## LaTiO2Te [P4/mmm]
LAK results
net magnetic moment μ: 0.1 Bohr magnetons per atom

## Pt [Fm-3m]
CHGNet 0.3.0 (machine-learned potential) results
speed of sound (longitudinal, polycrystalline): 3.639 km/s
polycrystalline transverse sound velocity: 1.152 km/s
θD^el: 155.9 K
lab value: longitudinal speed of sound = 3.96 km/s (polycrystal, 293 K), transverse speed of sound = 1730 m/s (293 K), Debye temperature = 233 K (approximate value)

## Cd4STe3 [P-4m2]
r2SCAN results
remark: doubtful: it includes the strain energy of another functional's geometry
ΔEf: -0.6 eV/atom

## Cl4F2Zr3, 2D slab, in-plane uniaxial ε = +0.75%, ⊥ shortest lattice translation
HSE06@PBE results
CBM depth below vacuum: 2.5 eV

## FeMnTiV [P4mm], at a pressure of 5 GPa
LDA results
calculated VBM–CBM gap: 0.0 eV

## Au2Ge2Te5 [P-3m1], under uniaxial strain of -1.6% in the [1-100] direction
rev-vdW-DF2 results
remark: doubtful
average DOS within approximately ±0.2 eV of the Fermi level: 0.404 states/eV per atom

## InBN2 [P3m1]
LDA results
calculated VBM–CBM gap: 0.8 eV

## Y2ScGaO6 [R3]
PBE0 results
calculated minimum direct band gap: 6.733 eV